First-principles data

Compound, Case, Method, Shortest bond from adsorbate Ru to surface Ru [Å], Shortest bond from adsorbate C to surface Ru [Å], Longest Ru-C bond length within the adsorbate [Å], Longest C-C bond length within the adsorbate [Å], Longest C-O bond length within the adsorbate [Å]
Ru(C2H5)Cp(CO)2 adsorbed on Ru(0001) precovered with 10.1 O per nm², supercell area of 1.59 nm², rev-vdW-DF2, 2.80, 2.00, 2.33, 1.51, 1.19